Computed values

Compound & Symmetry & Case & Theory & Ionization potential [eV] \\
\hline
ordered Ga0.5Al0.5Sb(11-20) surface & R3m & thickness t = 8.8 Å & GGA-PBE & 4.72 \\
ordered AlP0.25As0.75(010) surface & Cm & thickness t = 6.0 Å & r2SCAN meta-GGA & 5.79 \\
KCl (potassium chloride) & - & (110)-oriented film, approx. thickness 11 Å, Rb instead of the outermost K & PBE0@PBE & 6.97 \\
Mg1 O5 Zr2(001) surface & Cmcm & thickness t = 5.2 Å & HSE06@PBE & 6.68 \\
ordered Hf0.5Ti0.5O2(100) surface & I-4m2 & thickness t = 7.8 Å & rSCAN & 7.25 \\
beta-Si3N4 & P63/m & (0001) surface, 7.3 Å film & GGA-PBE & 5.77 \\
ordered In0.5Ga0.5Sb(11-20) surface & P3m1 & thickness t = 6.7 Å & AM05 & 4.75 \\
B2 N1 P1(11-20) surface & R3m & thickness t = 8.7 Å & r2SCAN meta-GGA & 5.01 \\